DFT results

surface obtained by adding 5.6 N atoms per nm² to bare Cu(110), recoil ejection of N from the surface, individual trajectory of nitrogen recoiling perpendicularly outward from the very top of the slab, initial kinetic energy 5.747 eV, 4 N–Cu bonds to the surface, 0 K, 0.72 nm² cell by r2SCAN molecular dynamics => N restoring force (t = 104.04 fs) 0.12 eV/Å